First-principles data

## Mg3Pb3P2TeO14 (P321), F atom occupying an O lattice site (site 3 of 3), 1-in-28 replacement
SevenNet-0 (machine-learned potential) results
substitution energy E_sub: 0.1 eV

## simple cubic polonium(311) slab, t_film = 7.0 Å
r²SCAN results
average nearest-neighbor distance: 3.170 Å
separation of the film's two opposite outermost atomic planes: 5.420 Å
shortest nearest-neighbor distance: 3.123 Å

## Pt5SSe9 (P3m1), neutral Se vacancy (site 2 of 9), 60-site supercell, all Δμ = 0 relative to the elemental phases
r²SCAN results
remark: doubtful: it includes the strain energy of another functional's geometry
energy of formation: 1.8 eV

## silver aluminum telluride (AgAlTe2) (I-42d), Co atom occupying an Al lattice site, 1-in-8 replacement
GGA-PBEsol results
calculated HOMO-LUMO gap: 0.000 eV

## W5Ge4Si6 (I4mm)
MVS results
density of states N(E) averaged over approximately E_F ± 0.4 eV: 0.127 states/eV per atom

## AuCu7 (Fm-3m), neutral Au vacancy, supercell size: 32 atoms
r²SCAN results
density of states N(E) averaged over approximately E_F ± 0.4 eV: 0.301 states/eV per atom

## Au3Sn3Bi (R-3)
SevenNet-l3i5 (machine-learned potential) results
remark: doubtful: it relaxed to a cell whose proportions differ from the given one's by over 8%
G_VRH: 5.79 GPa
Hill-averaged Young's modulus: 16.75 GPa
C11: 64.74 GPa
C12: 56.10 GPa
C13: 43.61 GPa
C33: 54.89 GPa

## La2Pt4Ga3Si (P-4m2), neutral Si-on-Ga antisite defect (4-fold site), 30-site supercell, all Δμ = 0 relative to the elemental phases
GGA-PBEsol results
energy of formation: -0.5 eV

## Mg2Pd8Zn (P4/mmm)
r²SCAN results
formation energy per atom: -0.4 eV/atom

## Ru5Rh3Co4 (P3m1), Cu atom occupying a Co lattice site (next to 6 Co, 3 Rh and 3 Ru), dopant: Cu, 25%
GGA-PBEsol results
lattice constant a: 2.653 Å
c: 24.91 Å
mean distance between the dopant and its 12 nearest neighbours: 2.642 Å
volume change per atom: 0.920 %

## MgLa2Zn4Si3 (P-4m2)
GGA-PBEsol results
formation energy per atom: -0.4 eV/atom

## Ti3Ta3Ge4 (C2)
r2SCAN+SOC results
density of states N(E) averaged over approximately E_F ± 0.4 eV: 0.357 states/eV per atom